Simulation summary

DFT-LDA gives ordered Si0.5Ge0.5SSe in #4 (remark: doubtful: it includes the strain energy of another functional's geometry) a ΔH_mix relative to SiSSe (P21/c) and GeSSe (P21/c) of -1.721 meV atom⁻¹.